tetragonal Ta₄N₅ in I4/m | r2SCAN | mean Bader charge of Ta: 2.13 e | mean Bader charge of N: -1.70 e